Calculated properties

[ωB97M-V//ωB97X-D3(BJ)] gas-phase dissociation Al(EtCp)Me2⁻ (rearranged) → AlMe2 + EtCp⁻ (remark: not checked against measurements; the ion is at best metastable): dissociation energy D_0 = 1.63 eV
[ωB97M-V//ωB97X-D3(BJ)] dissociation of TaI5⁻ into TaI4⁻ and I in the gas phase (remark: not checked against measurements; unsure, as CCSD(T) disagrees): dissociation energy D_0 = 2.40 eV
[ωB97M-V//ωB97X-D3(BJ)] the gas-phase dissociation SnMe3(OSiMe3)⁺ → SnMe3⁺ + OSiMe3 (remark: not checked against measurements): dissociation energy D_0 = 2.01 eV
[ωB97M-V//ωB97X-D3(BJ)] gas-phase dissociation C5F12⁺ → n-C3F7 + C2F5⁺, parent molecule: perfluoropentane (remark: not checked against measurements): dissociation energy D_0 = 1.03 eV
[ωB97M-V//ωB97X-D3(BJ)] the gas-phase dissociation Fe(CO)2(NO)⁺ → Fe(CO)2 + NO⁺ (remark: not checked against measurements; the double hybrid and the other functionals disagree; spin-contaminated): dissociation energy D_0 = 4.19 eV
[ωB97M-V//ωB97X-D3(BJ)] Rh(SiH3)(CO)4⁻(g) → Rh(CO)4(g) + SiH3⁻(g) (remark: not checked against measurements): dissociation energy D_0 = 2.14 eV
[ωB97M-V//ωB97X-D3(BJ)] the gas-phase dissociation TeCl(SMe)⁻ → TeCl + SMe⁻ (remark: not checked against measurements): dissociation energy D_0 = 2.18 eV
[ωB97M-V//ωB97X-D3(BJ)] gas-phase dissociation GeH2Me2⁺ → GeH2Me⁺ + CH3 (remark: not checked against measurements): dissociation energy D_0 = 0.99 eV
[ωB97M-V//ωB97X-D3(BJ)] gas-phase dissociation Ti(OtBu)2⁻ → Ti(OtBu) + OtBu⁻ (remark: not checked against measurements; a ground state's spin is unsure): dissociation energy D_0 = 3.85 eV
[ωB97M-V//ωB97X-D3(BJ)] gas-phase reaction BCl2(NH3)⁻ (weakly bound complex) → BCl(NH3) + Cl⁻ (remark: not checked against measurements): dissociation energy D_0 = 1.25 eV
[ωB97M-V//ωB97X-D3(BJ)] GeFCl⁺ → GeF⁺ + Cl (gas phase) (remark: not checked against measurements): dissociation energy D_0 = 0.93 eV
[ωB97M-V//ωB97X-D3(BJ)] gas-phase dissociation MoCl5(NHtBu)⁻ (in loosely held pieces) → MoCl5 + NHtBu⁻ (remark: not checked against measurements; far from the other functionals): dissociation energy D_0 = 5.82 eV
[ωB97M-V//ωB97X-D3(BJ)] gas-phase dissociation Sn(OtBu)⁻ → Sn⁻ + OtBu (remark: not checked against measurements): dissociation energy D_0 = 2.98 eV
[ωB97M-V//ωB97X-D3(BJ)] SiH2(PH3)⁺ → SiH(PH3)⁺ + H (gas phase) (remark: not checked against measurements): dissociation energy D_0 = 2.52 eV
[ωB97M-V//ωB97X-D3(BJ)] the gas-phase dissociation SiH(OSiH3)⁺ → SiH + SiH3O⁺ (rearranged) (remark: not checked against measurements): dissociation energy D_0 = 3.06 eV
[ωB97M-V//ωB97X-D3(BJ)] gas-phase dissociation MoCpMe(CO)⁺ → MoCp(CO) + CH3⁺ (remark: not checked against measurements; a ground state's spin is unsure): dissociation energy D_0 = 6.00 eV